DFT results

Task: estimate the rev-vdW-DF2 result for GeBiSb3Te7 (space group P3m1, #156) (+1% equibiaxial strain in (0001)).
Answer: volume per atom 32.3 Å³/atom